Compound; Space group; Case; Functional; Remark; Result
Ti2SnPtTe8; P2/m; -; optB88-vdW; -; density of electronic states g(E) within roughly 0.4 eV on either side of the Fermi level 0.578 states/eV per atom
Al₈SiCN₄S₂; Amm2; -; MS0; -; density of electronic states g(E) within roughly 0.4 eV on either side of the Fermi level 0.098 states/eV per atom
Y₂Pt₄PbGa; P3̄m1; -; GGA-PBEsol; -; density of electronic states g(E) within roughly 0.4 eV on either side of the Fermi level 0.473 states/eV per atom
Cu₄Al; P2₁3; (110) plane strained biaxially by +1%; r2SCAN meta-GGA; doubtful; density of electronic states g(E) within roughly 0.4 eV on either side of the Fermi level 0.288 states/eV per atom
Hf7NbC2N2; Pmm2; -; GGA-PBEsol; -; density of electronic states g(E) within roughly 0.4 eV on either side of the Fermi level 0.479 states/eV per atom
In₃TiSn₂O₆; C2/c; -; BEEF-vdW; -; density of electronic states g(E) within roughly 0.4 eV on either side of the Fermi level 0.218 states/eV per atom
TaW₄ZrN₆; P6̄m2; -; r2SCAN meta-GGA; -; density of electronic states g(E) within roughly 0.4 eV on either side of the Fermi level 0.395 states/eV per atom
Hf₁₀PdPt; C2/m; same cell size and shape as Ti₁₀PdPt; GGA-PBEsol; -; density of electronic states g(E) within roughly 0.4 eV on either side of the Fermi level 0.849 states/eV per atom
BaNbP2O8; P-3m1; +3.38% shear strain between [0001] and [1-100]; TM; doubtful: a missing or small moment may come from starting with too little spin, or none; density of electronic states g(E) within roughly 0.4 eV on either side of the Fermi level 0.381 states/eV per atom
Ca₃RuFe₂O₉; P4/mmm; same cell size and shape as Sr₃RuFe₂O₉; vdW-DF-cx; -; "density of electronic states g(E) within roughly 0.4 eV on either side of the Fermi level 0.420 states/eV per atom; near-E_F spin polarization -17.08 %; highest spin magnetic moment among all atomic sites 2.835 μB"
Mo₂C (dimolybdenum carbide); Pbcn; -; HSE06 hybrid DFT; -; density of electronic states g(E) within roughly 0.4 eV on either side of the Fermi level 0.425 states/eV per atom
Mg3Y2Lu2Co2; C2/m; C2/m order with 75% unlike pairs; optPBE-vdW; -; density of electronic states g(E) within roughly 0.4 eV on either side of the Fermi level 0.895 states/eV per atom
Ta₂TiNb₁₂; I4/m; uniaxially strained by -0.75% along [001]; r2SCAN meta-GGA; -; "density of electronic states g(E) within roughly 0.4 eV on either side of the Fermi level 1.380 states/eV per atom; E(ε) − E(0) 0.438 meV atom⁻¹; stress along the uniaxial loading direction (positive for tension) -1.107 GPa"
Pt₃AuAs₈; R3̄; -; GGA-PBEsol; -; density of electronic states g(E) within roughly 0.4 eV on either side of the Fermi level 0.310 states/eV per atom
WSnSSe₂Te; P3m1; -; r2SCAN+rVV10; -; density of electronic states g(E) within roughly 0.4 eV on either side of the Fermi level 0.182 states/eV per atom
Ba₃TiAl₂O₉; P3̄m1; same cell size and shape as Sr₃TiAl₂O₉; TPSS; -; density of electronic states g(E) within roughly 0.4 eV on either side of the Fermi level 0.664 states/eV per atom